Relaxed structures from a DFT study of these cases:
- the sublimation Ga2(CH2SiMe3)4(OiPr)2(s) → Ga2(CH2SiMe3)4(OiPr)2(g) (CH2SiMe3 has SMILES C[Si](C)(C)[CH2-]); molecular crystal, hypothetical packing copied from the In analogue
- the sublimation 1/2 Ga2(CH2SiMe3)4(OiPr)2(s) → GaC11H29OSi2(g) (CH2SiMe3 has SMILES C[Si](C)(C)[CH2-]); molecular crystal, hypothetical packing copied from the In analogue
- solid Ga2(CH2SiMe3)4(OiPr)2 (CH2SiMe3 has SMILES C[Si](C)(C)[CH2-]); molecular crystal, hypothetical packing copied from the In analogue
- gaseous Ga2(CH2SiMe3)4(OiPr)2 (CH2SiMe3 has SMILES C[Si](C)(C)[CH2-]); hypothetical packing copied from the In analogue
- gaseous GaC11H29OSi2, the monomer of Ga2(CH2SiMe3)4(OiPr)2 (CH2SiMe3 has SMILES C[Si](C)(C)[CH2-]); hypothetical packing copied from the In analogue

They can include metastable forms, forms that only their symmetry keeps from distorting, and reference structures, such as a clean host or a free molecule. Many lattices were held, and may come from another functional.

The crystal (GaC11H29OSi2), relaxed in rev-vdW-DF2 with the lattice free:
{"group": "P-1", "cell": {"a": 9.405, "b": 10.05, "c": 18.749, "alpha": 97.51, "beta": 90.52, "gamma": 108.32}, "sites": [["C", "2i", 0.0287, 0.2701, 0.9993], ["C", "2i", 0.0366, 0.304, 0.3566], ["C", "2i", 0.1015, 0.0764, 0.5781], ["C", "2i", 0.1146, 0.094, 0.8673], ["C", "2i", 0.1529, 0.2947, 0.2024], ["C", "2i", 0.1601, 0.2688, 0.6847], ["C", "2i", 0.1903, 0.1357, 0.6497], ["C", "2i", 0.1918, 0.723, 0.2226], ["C", "2i", 0.2151, 0.766, 0.4538], ["C", "2i", 0.2351, 0.1189, 0.3084], ["C", "2i", 0.257, 0.5425, 0.5412], ["C", "2i", 0.2666, 0.6349, 0.7617], ["C", "2i", 0.2758, 0.4122, 0.904], ["C", "2i", 0.3018, 0.7961, 0.8798], ["C", "2i", 0.3148, 0.7876, 0.7985], ["C", "2i", 0.3199, 0.2016, 0.0048], ["C", "2i", 0.3401, 0.923, 0.1163], ["C", "2i", 0.3473, 0.6172, 0.0968], ["C", "2i", 0.3483, 0.8562, 0.6115], ["C", "2i", 0.3718, 0.4426, 0.3309], ["C", "2i", 0.4679, 0.1694, 0.7736], ["C", "2i", 0.469, 0.2379, 0.508], ["Ga", "2i", 0.164, 0.8382, 0.6661], ["Ga", "2i", 0.2582, 0.0669, 0.7946], ["H", "2i", 0.0197, 0.9526, 0.4138], ["H", "2i", 0.0204, 0.1067, 0.8361], ["H", "2i", 0.0219, 0.4087, 0.3546], ["H", "2i", 0.0397, 0.2471, 0.6931], ["H", "2i", 0.0408, 0.8305, 0.9841], ["H", "2i", 0.0456, 0.6874, 0.0301], ["H", "2i", 0.0515, 0.2074, 0.1814], ["H", "2i", 0.0661, 0.3023, 0.4137], ["H", "2i", 0.0698, 0.9928, 0.8891], ["H", "2i", 0.0741, 0.3448, 0.0488], ["H", "2i", 0.0848, 0.6889, 0.19], ["H", "2i", 0.0985, 0.747, 0.4698], ["H", "2i", 0.1264, 0.9819, 0.5521], ["H", "2i", 0.1302, 0.1558, 0.5407], ["H", "2i", 0.1331, 0.3946, 0.1949], ["H", "2i", 0.137, 0.0279, 0.2872], ["H", "2i", 0.1413, 0.5176, 0.5591], ["H", "2i", 0.1483, 0.5805, 0.7714], ["H", "2i", 0.1871, 0.7367, 0.8924], ["H", "2i", 0.1893, 0.4404, 0.8749], ["H", "2i", 0.1915, 0.8126, 0.2633], ["H", "2i", 0.1945, 0.6349, 0.2515], ["H", "2i", 0.1956, 0.3526, 0.6501], ["H", "2i", 0.2113, 0.6945, 0.4033], ["H", "2i", 0.2221, 0.3095, 0.7374], ["H", "2i", 0.2297, 0.8896, 0.0871], ["H", "2i", 0.24, 0.5842, 0.0647], ["H", "2i", 0.2468, 0.2857, 0.1693], ["H", "2i", 0.2548, 0.4708, 0.491], ["H", "2i", 0.2578, 0.1169, 0.0354], ["H", "2i", 0.2582, 0.8756, 0.4414], ["H", "2i", 0.2587, 0.1095, 0.365], ["H", "2i", 0.279, 0.629, 0.7031], ["H", "2i", 0.3117, 0.1614, 0.6405], ["H", "2i", 0.3261, 0.5178, 0.5822], ["H", "2i", 0.3272, 0.9066, 0.9056], ["H", "2i", 0.3298, 0.5015, 0.9463], ["H", "2i", 0.333, 0.1117, 0.2779], ["H", "2i", 0.336, 0.5774, 0.783], ["H", "2i", 0.3482, 0.0195, 0.1539], ["H", "2i", 0.3509, 0.5267, 0.1234], ["H", "2i", 0.3543, 0.5453, 0.3276], ["H", "2i", 0.3612, 0.4017, 0.8658], ["H", "2i", 0.3789, 0.2949, 0.0443], ["H", "2i", 0.3809, 0.7514, 0.9038], ["H", "2i", 0.3927, 0.9668, 0.6004], ["H", "2i", 0.3964, 0.2655, 0.4698], ["H", "2i", 0.4053, 0.1652, 0.9758], ["H", "2i", 0.407, 0.4429, 0.3873], ["H", "2i", 0.4153, 0.1257, 0.5143], ["H", "2i", 0.4259, 0.9521, 0.0765], ["H", "2i", 0.4327, 0.843, 0.6491], ["H", "2i", 0.4331, 0.8406, 0.7866], ["H", "2i", 0.4382, 0.638, 0.0592], ["H", "2i", 0.4628, 0.2672, 0.7539], ["H", "2i", 0.466, 0.4371, 0.2972], ["H", "2i", 0.4711, 0.3025, 0.5606], ["H", "2i", 0.4886, 0.1025, 0.7255], ["O", "2i", 0.1501, 0.0295, 0.6977], ["O", "2i", 0.2219, 0.8603, 0.7701], ["Si", "2i", 0.1854, 0.2435, 0.9429], ["Si", "2i", 0.1962, 0.2893, 0.3], ["Si", "2i", 0.3366, 0.7331, 0.5258], ["Si", "2i", 0.3586, 0.7761, 0.165]]}

A free molecule (22 C, 2 Ga, 58 H, 2 O and 4 Si atoms), relaxed in rev-vdW-DF2:
88
pbc="F F F"
H -0.943 4.285 0.973
H -1.932 3.299 -0.141
H -0.192 3.56 -0.465
H -1.595 2.769 2.982
H -2.649 1.872 1.846
H -1.427 1.006 2.816
H 1.974 -2.401 -3.588
H 0.233 -1.989 -3.578
H 1.468 -0.703 -3.451
H 1.609 -4.007 -1.599
H -0.132 -3.596 -1.595
H 0.843 -3.402 -0.112
H 0.394 2.257 1.582
H 2.182 -1.601 -1.228
H 1.772 5.053 -3.654
H 0.389 4.1 -3.073
H 1.477 4.899 -1.909
H 2.79 2.616 -5.309
H 1.404 1.656 -4.747
H 3.064 1.046 -4.523
H 4.661 4.057 -3.349
H 5.006 2.509 -2.542
H 4.431 3.896 -1.591
H -3.733 -1.889 -2.791
H -2.303 -1.713 -3.834
H -2.103 -1.773 -2.065
H -4.776 0.452 -1.112
H -3.958 2.032 -1.122
H -3.19 0.645 -0.31
H -4.993 0.565 -4.201
H -3.535 0.778 -5.199
H -4.146 2.13 -4.219
H -0.463 -4.874 3.518
H -0.554 -4.839 1.742
H 0.52 -3.71 2.604
H -3.578 -4.612 3.562
H -4.371 -3.25 2.734
H -3.596 -4.538 1.784
H -1.817 -2.61 5.2
H -2.696 -1.299 4.38
H -0.919 -1.325 4.365
H 1.751 1.128 5.242
H 0.257 0.71 4.378
H 1.394 1.886 3.676
H 2.558 -1.831 5.441
H 2.719 -2.836 3.984
H 1.107 -2.358 4.562
H 4.49 0.238 4.354
H 4.71 -0.719 2.869
H 4.227 0.989 2.761
H 2.681 0.796 -1.423
H 2.096 2.174 -0.485
H -0.795 1.061 -3.886
H -1.394 2.406 -2.915
H -1.995 -2.373 0.316
H -2.592 -1.049 1.322
H 2.187 -1.718 1.321
H 2.206 0.011 0.99
O -0.627 0.993 0.283
O 0.197 -0.985 -1.088
C -0.939 3.394 0.326
C -1.632 1.936 2.263
C 1.215 -1.732 -3.152
C 0.857 -3.303 -1.209
C -0.62 2.148 1.142
C 1.186 -1.877 -1.635
C 1.441 4.355 -2.868
C 2.437 1.953 -4.503
C 4.322 3.372 -2.555
C -2.748 -1.4 -2.875
C -3.791 0.944 -1.182
C -3.998 1.038 -4.233
C -0.462 -4.206 2.641
C -3.505 -3.93 2.699
C -1.816 -1.961 4.31
C 1.324 0.943 4.243
C 2.143 -2.011 4.436
C 4.091 0.061 3.341
C 1.994 1.663 -1.461
C -1.244 1.309 -2.906
C -1.795 -1.811 1.247
C 1.721 -0.758 1.622
Si 2.539 2.822 -2.831
Si -2.923 0.474 -2.787
Si -1.884 -2.967 2.715
Si 2.274 -0.447 3.392
Ga 0.141 0.942 -1.547
Ga -0.119 -0.83 0.888

A free molecule (22 C, 2 Ga, 58 H, 2 O and 4 Si atoms), relaxed in rev-vdW-DF2:
88
pbc="F F F"
H -4.181 1.302 0.962
H -3.257 0.175 1.996
H -3.565 -0.219 0.278
H -0.776 2.938 1.311
H -2.521 3.234 1.492
H -1.687 2.094 2.592
H 2.122 -3.843 -1.821
H 1.742 -3.724 -0.077
H 0.447 -3.563 -1.298
H 3.491 -1.844 0.171
H 3.382 -0.396 -0.869
H 3.869 -1.956 -1.574
H -2.138 1.704 -0.428
H 1.485 -1.445 -2.129
H -4.336 -3.247 -4.452
H -4.055 -1.497 -4.288
H -2.742 -2.558 -4.845
H -5.308 -3.379 -1.539
H -5.031 -1.639 -1.309
H -4.296 -2.816 -0.19
H -3.002 -5.231 -2.524
H -1.986 -4.684 -1.173
H -1.387 -4.563 -2.847
H -0.769 -3.916 5.207
H -2.343 -3.868 4.377
H -1.068 -4.967 3.802
H 1.758 -2.748 3.85
H 1.668 -2.08 2.195
H 1.491 -3.831 2.464
H -0.453 -0.861 4.842
H -2.037 -0.796 4.036
H -0.604 -0.12 3.223
H 5.071 3.26 0.202
H 4.964 1.495 0.388
H 3.847 2.346 -0.706
H 4.88 3.476 3.318
H 3.5 2.755 4.18
H 4.727 1.706 3.434
H 2.914 5.108 1.521
H 1.582 4.39 2.453
H 1.582 4.288 0.679
H -0.846 5.178 -2.019
H -0.469 4.371 -0.483
H -1.687 3.676 -1.579
H 2.103 5.177 -2.859
H 3.037 3.667 -2.936
H 2.597 4.363 -1.36
H -0.028 4.091 -4.71
H 0.846 2.546 -4.852
H -0.86 2.558 -4.355
H -0.925 -1.479 -2.587
H -2.227 -0.426 -2.026
H -1.299 -3.768 1.001
H -2.569 -2.683 1.569
H 2.472 0.252 1.931
H 1.209 1.336 2.522
H 1.789 1.096 -2.258
H 0.045 0.853 -2.247
O -0.947 0.375 0.641
O 0.915 -1.17 -0.143
C -3.335 0.597 0.982
C -1.738 2.462 1.556
C 1.499 -3.326 -1.074
C 3.208 -1.483 -0.831
C -2.042 1.31 0.605
C 1.75 -1.824 -1.119
C -3.595 -2.488 -4.15
C -4.553 -2.631 -1.246
C -2.281 -4.458 -2.21
C -1.256 -3.964 4.219
C 1.251 -2.837 2.876
C -0.957 -0.941 3.865
C 4.367 2.414 0.263
C 4.16 2.642 3.304
C 2.227 4.248 1.57
C -0.714 4.193 -1.541
C 2.238 4.191 -2.385
C 0.098 3.094 -4.256
C -1.781 -1.43 -1.889
C -1.477 -2.753 1.407
C 1.944 1.198 1.71
C 0.85 1.469 -1.801
Si -3.038 -2.737 -2.365
Si -0.61 -2.613 3.069
Si 3.164 2.616 1.703
Si 0.624 3.22 -2.448
Ga -1.04 -1.487 -0.042
Ga 0.904 0.824 0.074

A free molecule (11 C, 1 Ga, 29 H, 1 O and 2 Si atoms), relaxed in rev-vdW-DF2:
44
pbc="F F F"
H -0.913 4.514 -0.308
H -2.26 3.421 -0.75
H -1.531 3.325 0.875
H 0.43 3.657 -2.364
H -0.913 2.553 -2.787
H 0.728 1.903 -2.526
H 0.614 2.544 -0.121
H 1.457 -0.937 4.488
H 0.278 -1.241 3.194
H 1.872 -2.027 3.146
H 1.138 2.145 3.939
H 0.007 1.815 2.607
H 1.457 2.801 2.318
H 3.964 0.823 3.989
H 4.298 1.468 2.364
H 4.458 -0.276 2.679
H -3.33 -1.203 -3.263
H -3.912 -1.219 -1.581
H -2.675 -0.037 -2.073
H -0.494 -2.379 -3.963
H 0.647 -2.719 -2.643
H 0.14 -1.043 -2.984
H -2.659 -4.288 -2.857
H -3.129 -4.213 -1.142
H -1.503 -4.776 -1.594
H 2.323 0.842 0.007
H 2.474 -0.902 0.353
H -1.949 -1.725 0.653
H -0.499 -2.738 0.428
O -0.902 1.157 -0.523
Ga 0.039 -0.289 0.048
C -1.314 3.495 -0.19
C 0.002 2.657 -2.183
C -0.326 2.454 -0.706
C 1.351 -1.091 3.402
C 1.075 1.922 2.862
C 3.858 0.619 2.911
C -3.021 -1.074 -2.213
C -0.209 -2.089 -2.939
C -2.295 -4.052 -1.844
C 1.9 0.01 0.595
C -1.072 -1.896 0.005
Si 2.053 0.369 2.438
Si -1.66 -2.28 -1.746

A free molecule (11 C, 1 Ga, 29 H, 1 O and 2 Si atoms), relaxed in rev-vdW-DF2:
44
pbc="F F F"
H -2.688 -0.843 -3.382
H -3.449 -0.065 -1.961
H -1.834 0.461 -2.509
H -2.948 -3.161 -2.232
H -3.695 -2.373 -0.809
H -2.249 -3.398 -0.605
H -0.891 -1.763 -1.906
H 4.62 -1.228 -2.408
H 4.496 -2.433 -1.103
H 3.496 -2.599 -2.564
H 4.057 1.031 -0.353
H 3.877 -0.145 0.969
H 2.579 1.023 0.632
H 0.819 0.724 -1.937
H 1.131 -0.599 -3.084
H 2.285 0.747 -2.942
H -1.068 3.818 3.616
H -0.967 2.36 4.631
H 0.489 2.98 3.818
H -0.724 3.619 0.557
H -0.566 2.043 -0.248
H 0.796 2.711 0.696
H -3.054 0.868 1.169
H -3.341 2.496 1.853
H -3.274 1.078 2.927
H 0.957 -2.737 -0.761
H 1.941 -2.491 0.706
H 0.849 0.15 2.82
H -0.761 -0.52 3.147
O -1.627 -0.815 -0.191
Ga -0.084 -0.974 0.757
C -2.494 -0.411 -2.388
C -2.738 -2.668 -1.269
C -1.855 -1.438 -1.458
C 3.917 -1.871 -1.853
C 3.336 0.375 0.162
C 1.61 0.09 -2.369
C -0.596 2.826 3.704
C -0.301 2.607 0.661
C -2.837 1.53 2.022
C 1.38 -1.971 -0.089
C -0.173 0.061 2.415
Si 2.559 -0.851 -1.04
Si -0.981 1.754 2.201
